Simulation summary

RPBE//rev-vdW-DF2 predicts that the splitting of surface-bound N2H4 into 2 surface-bound NH2 fragments on the (0001) face of ruthenium already carrying 2.9 PF3 per square nanometer (periodic surface cell of 1.02 square nanometres) (remark: any barrier to entering the layer is left out) has an energy of the activated complex relative to the reactant in the gas phase of -0.54 eV.

RPBE//rev-vdW-DF2 predicts that MoO2I2* → MoOI2* + O* on Mo(110) precovered with 10.7 O/nm² (periodic surface cell of 1.12 square nanometres) (remark: the layer has a lower arrangement that the search missed; the barrier may be far too high, as the path may not begin at the reactant's lowest pose; the layer rearranges into a higher form than its reference, and a lower one may exist) has an energy of the activated complex relative to the reactant in the gas phase of -0.46 eV and a transition-state energy relative to that on the clean surface, both referenced to the gas phase of 3.17 eV.